compound & system & theory & remark & energy of the transition state less that on the clean surface, both relative to the gas [eV] \\
\hline
reaction H2* → 2 H* on Si-terminated MnP-type RhSi(011) (axes b < a < c) precovered with 8.8 Cl per nm² & cell cross-section 1.58 nm^2 & RPBE//rev-vdW-DF2 & it binds differently on the clean surface & -0.10 \\
the reaction Ta(CH3)3Cl2* → Ta(CH2)(CH3)2Cl2* + H* on Al-terminated Al3Ta(110) precovered with 17.9 Ta per nm² & 1.4 nm² cell & r2SCAN+rVV10//rev-vdW-DF2 & the same calculation in rev-vdW-DF2 missed its lab check on clean surfaces' barriers; it binds differently on the clean surface & -6.14 \\
SiH₃Cl* dissociation into SiH₂Cl* and H* on the Si-terminated (112) surface of tetragonal WSi₂ with 8.0 preadsorbed Cl atoms per nm² & cell cross-section 1.24 nm^2 & r2SCAN+rVV10//rev-vdW-DF2 & the same calculation in rev-vdW-DF2 missed its lab check on clean surfaces' barriers; the layer has a lower arrangement that the search missed; the surface itself rearranges; the layer rearranges into a higher form than its reference, and a lower one may exist; may include a further rebuilding of the surface; the clean surface's value is doubtful; it binds differently on the clean surface & 1.22 \\
decomposition of N(CH₃)₂* to CH₃NCH₂* + H* over silicon-terminated Mo₃Si(110) with preadsorbed carbon (8.9 atoms/nm²) & cell cross-section 1.35 nm^2 & optB88-vdW//rev-vdW-DF2 & the same calculation in rev-vdW-DF2 missed its lab check on clean surfaces' barriers; the barrier may be too high, as the path starts above the reactants' lowest state; the surface itself rearranges; the layer rearranges into a higher form than its reference, and a lower one may exist; may include a further rebuilding of the surface & 0.07 \\